DFT results

Q: What does SevenNet-0 (machine-learned potential) give for HfZr$_{3}$Sn$_{2}$As$_{2}$ [P3m1]?
A: The G$_{H}$ is 29.74 GPa, the VRH-averaged elastic modulus E is 81.42 GPa, the C$_{11}$ is 121.6 GPa, the C$_{12}$ is 83.24 GPa, the C$_{13}$ is 96.09 GPa and the C$_{33}$ is 153.7 GPa.

Q: What does MACE-MPA-0 (machine-learned potential) give for Mo$_{4}$CoPt$_{2}$Ni [Amm2]?
A: The G$_{H}$ is 85.14 GPa, the VRH-averaged elastic modulus E is 229.3 GPa, the ν (Hill average) is 0.347, the aggregate compressional wave velocity V$_{P}$ is 5.282 km s⁻¹, the transverse elastic wave velocity in the polycrystal is 2.558 km s⁻¹ and the Debye temperature (elastic) is 353.3 K.

Task: estimate the PET-OMAD-S (machine-learned potential) result for Ag$_{7}$Cd [Fmmm].
Answer: G$_{H}$ 37.07 GPa, VRH-averaged elastic modulus E 99.75 GPa, ν (Hill average) 0.345, aggregate compressional wave velocity V$_{P}$ 3.845 km s⁻¹, transverse elastic wave velocity in the polycrystal 1.869 km s⁻¹ and Debye temperature (elastic) 243.3 K

Task: estimate the MACE-MPA-0 (machine-learned potential) result for V3CrC4 [P4/mmm].
Answer: G$_{H}$ 188.2 GPa, VRH-averaged elastic modulus E 475.1 GPa, C$_{11}$ 558.1 GPa, C$_{12}$ 257.4 GPa, C$_{13}$ 168.5 GPa and C$_{33}$ 692.6 GPa